At the DFT-r2SCAN level, a neutral Al monovacancy (V$_{Al}$) in Al$_3$Nd$_8$N$_6$ in P$\bar{3}$m1, no. 164 (μ_Al at the Al-rich limit) shows a formation energy of 1.03 eV.
According to DFT (LDA), a neutral Tb vacancy in La2TbAu2As4 in C2/m (Tb-rich) has a formation energy of 6.21 eV.
At the DFT-r2SCAN level, a neutral Ir monovacancy (V$_{Ir}$) in Ir$_4$Si$_5$ in P2$_1$/m, no. 11 (μ_Ir at the Ir-rich limit) shows a formation energy of 2.35 eV.
According to DFT-r2SCAN, a neutral N monovacancy (V$_{N}$) in NbTa$_2$Ti$_{13}$N$_{16}$ in P4/mmm, no. 123 (μ_N at the N-rich limit) has a formation energy of 0.37 eV.
According to DFT-r2SCAN, a neutral O monovacancy (V$_{O}$) in TiMn$_2$O$_6$ in Pnnm, no. 58 (μ_O at the O-rich limit) has a formation energy of 2.81 eV.
According to DFT-r2SCAN, a neutral N monovacancy (V$_{N}$) in TiLuN$_2$ in R$\bar{3}$m, no. 166 (μ_N at the N-rich limit) has a formation energy of 3.83 eV.
According to r2SCAN+rVV10, a neutral Te monovacancy (V$_{Te}$) in Bi$_4$LaCs$_5$Te$_{10}$ in C2/m, no. 12 (μ_Te at the Te-rich limit) has a formation energy of 2.35 eV.
According to r2SCAN+rVV10, a neutral N monovacancy (V$_{N}$) in TlCa$_4$N in Cmcm, no. 63 (μ_N at the N-rich limit) has a formation energy of 3.68 eV.
According to r2SCAN+U, a neutral O monovacancy (V$_{O}$) in TiAl$_2$NiO$_6$ in R3, no. 146 (μ_O at the O-rich limit) has a formation energy of 6.17 eV.
At the DFT-r2SCAN level, a neutral N vacancy in MgAl2ZrN4 in P-3m1 (N-rich) shows a formation energy of 3.74 eV.
According to DFT-r2SCAN, a neutral O monovacancy (V$_{O}$) in Ir$_3$Ba$_2$O$_8$ in C2/m, no. 12 (μ_O at the O-rich limit) has a formation energy of 3.07 eV.
According to DFT-r2SCAN, a neutral O monovacancy (V$_{O}$) in Ru$_4$Pb$_3$O$_{13}$ in Pmma, no. 51 (μ_O at the O-rich limit) has a formation energy of 1.65 eV.
According to DFT-r2SCAN, a neutral Ga monovacancy (V$_{Ga}$) in GaY$_4$N$_3$ in P6$_3$/mmc, no. 194 (μ_Ga at the Ga-rich limit) has a formation energy of 1.52 eV.
At the r2SCAN+U level, a neutral Ni monovacancy (V$_{Ni}$) in FeNi$_{19}$O$_{20}$ in C2/m, no. 12 (μ_Ni at the Ni-rich limit) shows a formation energy of 0.74 eV.
According to DFT-r2SCAN, a neutral N monovacancy (V$_{N}$) in Zr$_3$ScN$_4$ in Pm$\bar{3}$m, no. 221 (μ_N at the N-rich limit) has a formation energy of 3.70 eV.
According to r2SCAN+rVV10, a neutral Ge monovacancy (V$_{Ge}$) in MgGe$_2$Te$_2$ in P$\bar{3}$m1, no. 164 (μ_Ge at the Ge-rich limit) has a formation energy of 1.14 eV.
According to DFT-r2SCAN, a neutral O monovacancy (V$_{O}$) in Ta$_2$Ru$_2$LaBa$_3$O$_{12}$ in Pn$\bar{3}$m, no. 224 (μ_O at the O-rich limit) has a formation energy of 5.14 eV.
According to DFT-r2SCAN, a neutral N monovacancy (V$_{N}$) in CoLi$_5$N$_3$ in C2/m, no. 12 (μ_N at the N-rich limit) has a formation energy of 0.91 eV.
According to DFT-r2SCAN, a neutral O monovacancy (V$_{O}$) in GdBaO$_2$ in R$\bar{3}$m, no. 166 (μ_O at the O-rich limit) has a formation energy of 6.84 eV.
According to DFT-r2SCAN, a neutral Se monovacancy (V$_{Se}$) in Cd$_2$Ca$_3$As$_2$Se$_2$ in Pnnm, no. 58 (μ_Se at the Se-rich limit) has a formation energy of 3.35 eV.
According to DFT-r2SCAN, a neutral C monovacancy (V$_{C}$) in Cr$_2$Sc$_2$C$_3$ in C2/m, no. 12 (μ_C at the C-rich limit) has a formation energy of 1.42 eV.
According to r2SCAN+U, a neutral O monovacancy (V$_{O}$) in trigonal Mo$_2$HfO$_8$ in P$\bar{3}$1c, no. 163 (μ_O at the O-rich limit) has a formation energy of 3.92 eV.
According to r2SCAN+rVV10, a neutral I monovacancy (V$_{I}$) in BiBa$_2$KI$_2$ in P4/mmm, no. 123 (μ_I at the I-rich limit) has a formation energy of 3.63 eV.
At the DFT-r2SCAN level, a neutral O monovacancy (V$_{O}$) in α-PbO2-type SnO$_2$ (μ_O at the O-rich limit) shows a formation energy of 4.36 eV.